Calculated properties

[CCSD(T)//ωB97X-D3(BJ)] gas-phase dissociative ionization e⁻ + GaMe2(OMe) → GaMe(OMe)⁺ + CH3 + 2 e⁻ (remark: not checked against measurements): thermodynamic threshold (T = 0 K) = 9.81 eV
[ωB97M-V//ωB97X-D3(BJ)] gas-phase ion-pair formation e⁻ + Mo(CO)(CNMe) → Mo(CNMe)⁻ + CO⁺ + e⁻, CNMe: methyl isocyanide (remark: not checked against measurements; a ground state's spin is unsure; spin-contaminated): thermodynamic threshold (T = 0 K) = 14.75 eV
[B2GP-PLYP-D3(BJ)//ωB97X-D3(BJ)] gas-phase DEA channel WF2(NH2) + e⁻ → WF2⁻ + NH2 (remark: not checked against measurements; a ground state's spin is unsure): thermodynamic threshold (T = 0 K) = 2.89 eV
[ωB97M-V//ωB97X-D3(BJ)] the gas-phase dissociative electron attachment e⁻ + OsH4 → OsH3 + H⁻ (remark: not checked against measurements): thermodynamic threshold (T = 0 K) = 2.17 eV